First-principles data

Crystal & System & Theory & Remark & Infrared intensity (per cell, field normal to the surface) [km/mol] \\
\hline
alpha-cristobalite SiO₂ (101) surface carrying 4.9 × 10¹⁴ single silanols/cm² & band of the C-C stretch of CH bonded to two C and Hf (the higher in wavenumber of 2 such; 2 modes per cell) at the reacting site after the step O-Hf(C5H5)(NMe2)(OH)* + H2O → O-Hf(C5H5)(OH)2* + HNMe2 (earlier: HfCp(NMe2)3 binds at O-H and loses NMe2 as HNMe2, then H2O replaces the grafted group's NMe2 with OH, releasing HNMe2), lateral cell size 1.6 nm² & rev-vdW-DF2 & not checked against measurements; the product may have lower forms & 0.0 \\